We ran r²SCAN on Ga3P2As (P-3m1, #164) and found that its DOS within ~0.2 eV of EF is 0.415 states/eV per atom.